First-principles data

asymmetric 48° grain boundary in hexagonal close-packed ruthenium with boundary planes (-1 1 0 2)/(-1 1 0 0) / PBEsol + Landauer transport (remark: the same calculation in r2SCAN missed its lab check; may not be converged) / specific resistance 0.568 fΩ m² / mean electron reflection probability (incident from the (-1 1 0 2) grain) 51.9 % / mean electron reflection probability (incident from the (-1 1 0 0) grain) 41.5 % / Landauer conductance per area 0.8225 ×10¹⁵ S/m²
the gas-phase addition WO2Cl2 + NH3 → WO(NH2)(OH)Cl2 / ωB97X-D3(BJ) / Hirshfeld charge on the W in the first reactant 0.78 e / H-N distance (reacting bond in the second reactant) 1.01 Å / H-N Mayer bond order (reacting bond in the second reactant) 1.00
Si(111), with one H on each top Si atom, then modified (added H: 10.4 per nm²), recoil ejection of SiH2 from the surface, kick along the outward normal to the group SiH2 as a whole, which has 2 Si-Si bonds to the surface and whose Si lies 1.48 Å below the highest atom, 1.15 nm² cell at 0 K / r2SCAN molecular dynamics (remark: this method missed its lab check on differences between elements' cohesive energies; the threshold for a recoil of one of its atoms alone could be quite different) / threshold recoil energy 7.09 eV / ratio of the threshold recoil energy to the frozen-atom removal energy 1.32
isolated system of one neutral manganese atom and one neutral antimony atom, lowest electronic state found, spin-unrestricted / scalar-relativistic ωB97M-V (remark: unlike r2SCAN's) / net number of unpaired spins (0.3 Å apart) 2 / net number of unpaired spins (0.6 Å apart) 0.00 / net number of unpaired spins (1.3 Å apart) 2 / net number of unpaired spins (1.6 Å apart) 2 / net number of unpaired spins (1.8 Å apart) 2
reaction Mo((CH3)3CN)(N(CH3)2)2* → Mo((CH3)3CN)(N(CH3)2)* + N(CH3)2* on Mo(321) / RPBE//rev-vdW-DF2 / activation barrier from the adsorbed reactant 0.22 eV
amorphous In-Ga mixed oxide with a molar In-to-Ga ratio of 3:1, O atom (of a hydroxyl; neighbours In at 2.12 Å (which has 5 O), In at 2.23 Å (6 O), In at 2.25 Å (6 O); H at 0.984 Å; 0.98 Å from the defect) at interstitial H (charge -1; as a hydroxyl; nearest metals In at 2.6 Å, In at 2.6 Å, In at 2.6 Å, In at 2.8 Å and In at 3.1 Å) / LAK ΔSCF on r2SCAN geometries (remark: a learned potential made the glass; it may ionize in a larger cell; metals trap two of the electrons, and in HSE06 such forms are almost never as stable as charge +1; includes a lasting rearrangement of the glass; without the cell's charged background, about 0.2 eV higher per unit of positive charge) / core-level O 1s binding-energy shift (relative to its element's mean in the defect-free film) 1.29 eV
Ti(CH3)Cl2 on the Si-terminated (021) facet of TiSi2 in the C49 structure (axis convention a < c < b) / rev-vdW-DF2 (remark: the surface itself rearranges) / longest Ti-Cl bond length within the adsorbate 2.34 Å
ferroelectric LiTaO3 [R3c], Hf incorporated on the Ta sublattice / r2SCAN with HSE06 band edges + a polaron self-interaction correction (remark: spin-orbit coupling matters here, and is left out; less sure for a partly filled d or f shell; the carriers may be the host's own; a charge may not be stable; the host's gap is unsure; this method missed its lab check) / transition level above valence band (+3/0) 0.89 eV / transition level below conduction band (+3/0) 4.55 eV
gas-phase reaction Si(CH3)3(OCH3) + B(OH)(OSiH3)2 → Si(CH3)3(OB(OSiH3)2) + CH3OH, second reactant: a molecular model of boron's hydroxyl; surface modeled: silica / transition-state theory with Eckart tunneling on PW6B95-D3(BJ)//ωB97X-D3(BJ) (remark: not checked against measurements) / log10 of the rate constant in cm³ molecule⁻¹ s⁻¹ (100 °C, high-pressure limit) -31.8 / log10 of the rate constant in cm³ molecule⁻¹ s⁻¹ (200 °C, high-pressure limit) -28.6 / log10 of the rate constant in cm³ molecule⁻¹ s⁻¹ (300 °C, high-pressure limit) -26.5 / log10 of the rate constant in cm³ molecule⁻¹ s⁻¹ (400 °C, high-pressure limit) -25.0
clean W(110), O atom (in C2H5O; bonded to C, and to W of the surface) of reacted Si(OEt)4 (split into C6H15O3Si (on W) and C2H5O (on W)), coverage 0.88 per nm² / r2SCAN ΔSCF on r2SCAN+rVV10 geometries (remark: not checked against measurements; other products may be lower) / core-level O 1s binding-energy shift (relative to O bonded to C and Si in gaseous Si(OEt)4, after adding the adsorbate-free surface's work function) -1.60 eV / initial-state part of the O 1s shift (relative to O bonded to C and Si in gaseous Si(OEt)4, after adding the adsorbate-free surface's work function) 1.88 eV / final-state (screening) part of the O 1s shift (relative to O bonded to C and Si in gaseous Si(OEt)4, after adding the adsorbate-free surface's work function) -3.48 eV
La(OH) → La + OH (gas phase) / CCSD(T)//ωB97X-D3(BJ) (remark: not checked against measurements; spin-contaminated; an atom's spin-orbit lowering may be too small) / bond dissociation energy at 0 K 5.44 eV
gaseous WO2Br2 / PBE0-D3(BJ) / W-Br distance (centre to ligand) 2.392 Å / W-O distance (centre to ligand) 1.686 Å / intrinsic atomic orbital charge on the central W 1.58 e / Bader charge on the central W 2.58 e
OH-terminated amorphous InGaZnO4 (6.9 OH/nm²), reaction O-H* + O-AlMe2* → (O)2AlMe* + CH4 (later ligand exchange; following O-H* + AlMe3 → O-AlMe2* + CH4; the grafted Al is bonded to one O and one OH of the surface), 1.16 nm² cell / transition-state theory on rev-vdW-DF2//r2SCAN+rVV10 (remark: r2SCAN+rVV10 missed its lab check on barriers; one patch of a glass that a learned potential made) / log10 of the rate constant of crossing the barrier in s⁻¹ (100 °C) 0.9 / log10 of the rate constant of crossing the barrier in s⁻¹ (200 °C) 3.1 / log10 of the rate constant of crossing the barrier in s⁻¹ (300 °C) 4.6 / log10 of the rate constant of crossing the barrier in s⁻¹ (400 °C) 5.6
IrHF5···AlH2F product complex formed by gas-phase ligand exchange between IrF6 and AlH3, quartet / ωB97X-D3(BJ) (remark: a structure keeps a stray imaginary mode) / Ir-F distance (bond that the reaction breaks) 4.00 Å / Ir-F Mayer bond order (bond that the reaction breaks) 0.00 / Al-H distance (bond that the reaction breaks) 4.30 Å / Al-H Mayer bond order (bond that the reaction breaks) 0.00 / Ir-H distance (bond that the reaction forms) 1.54 Å / Ir-H Mayer bond order (bond that the reaction forms) 0.94
reconstruction of the clean β-phase Ga2O3 (010) face, after HBr adsorption (7.3 molecules nm⁻²), 1.37 nm² cell / r2SCAN+rVV10 (remark: a rebuilt layer, which a real surface needn't reach; from a provisional projection) / mean ICOHP of the intact back bonds to Ga before the modification (surface O bonded to 1 H of the added atoms) -5.55 eV / mean ICOHP of the intact back bonds to Ga after the modification (surface O bonded to 1 H of the added atoms) -5.19 eV
interstitial H near the interface of SiO2 on Si0.5Ge0.5(001) strained to Si, 0.4 Å into the amorphous SiO2 from interface 1, bonded to 1 Si at charge +1, bonded to 1 Si at charge -1 / HSE06 (remark: one site in one model; shallow levels aren't counted; includes a wider rearrangement of the stack) / stable charge with the Fermi level at the VBM of Si0.5Ge0.5 1 e / stable charge with the Fermi level at the CBM of Si0.5Ge0.5 -1 e